Computed values

When LiInSSe in #24 is calculated with PBEsol, the V/N is 24 Å³/atom.